Calculated properties

With PBEsol, we obtain for a neutral Au vacancy in Hf3IrAu2Al3 (P31m) (27-atom cell, from the pure elements) a formation energy of 3.22 eV. Calculations on the (11-20) surface of MoRu7 (P-6m2) (4.1 Å film) with r2SCAN yield a work function of 4.32 eV.